the reaction N2* → 2 N* on Ir(211) precovered with 9.1 NH per nm², 1.09 nm² cell / rev-vdW-DF2 (remark: the barrier may be too high, as the path starts above the reactants' lowest state) / breaking N–N bond length in the transition state: 2.10 Å / transition-state imaginary-mode wavenumber with immobile slab atoms, sign dropped: 100 cm-1 / q_Bader(ads) at the TS: -1.26 e / ΔZPE‡ (forward): -0.05 eV